Computed values

PBEsol ΔSCF on r2SCAN+rVV10 geometries predicts that a surface Cu atom (bonded to 9 Cu, and to Cl of the adsorbate; level with the adsorbate-free surface's top heavy atom; one of 9 alike) beside reacted SbCl3 (split into Sb (on Cu) and 3 × Cl (on Cu)) on clean Cu(111) surface (areal coverage of 1.14 per square nanometer) (remark: its lab check passed, but had no case like this; other products may be lower) has a Cu 2p3/2 core-electron binding energy (CEBE) from E_F on a scale anchored to one measured line of 932.65 eV and a Cu 2p3/2 CLS relative to the substrate component of -0.16 eV.